Computed values

PBEsol gives CsCl-type thallium monobromide (Pm-3m, #221) a polycrystalline Poisson's ratio ν (Hill average) of 0.321, a longitudinal wave velocity of the polycrystalline aggregate of 2.315 km/s, a transverse acoustic velocity v_T in polycrystalline form of 1.189 km/s and a Debye characteristic temperature from elastic data of 127.8 K. As measured, it has a Poisson's ratio of 0.33, a longitudinal speed of sound of 2.133 km/s (CsCl type, single crystal, 293 K, Hill average of single-crystal constants, ultrasonic pulse), a transverse speed of sound of 1.096 km/s (CsCl type, single crystal, 298 K, Hill average of single-crystal constants, ultrasonic pulse) and a Debye temperature of 115 K.